First-principles data

At the DFT-PBEsol level, a neutral vacant O site (site 1 of 2) in strontium titanate (SrTiO$_3$) (P4/mmm) (under +1.5% of biaxial strain in the (001) plane, 30-atom cell) (remark: doubtful: the moment doesn't fit the electron count, so bands are partly filled on this k-mesh) shows a net magnetic moment of the simulation cell (spin only) of 1.15 μB and a highest spin moment of any atom of 0.128 μB.